Simulation summary

Compound	Space group	Theory	Volume [Å³ per atom]
Mo3Pd5	Pmm2	EAM (force field)	15.9